Simulation summary

Pb on Cu sites at the Σ9 (221)[1-10] STGB in fcc Cu, 1 Pb atom per 0.39 nm² of GB, loaded normal to the GB at 0 K, lateral dimensions fixed, 80-site bicrystal, minimum width 5.1 Å, GB spacing 12 Å, strain relative to the clean bicrystal length, tension positive by RPBE -> normal stress under 0% tensile strain -4.1 GPa, normal stress under 3% tensile strain -0.5 GPa, normal stress under 6% tensile strain 2.7 GPa, normal stress under 9% tensile strain 5.7 GPa, normal stress under 12% tensile strain 8.0 GPa, normal stress under 12.75% tensile strain 8.4 GPa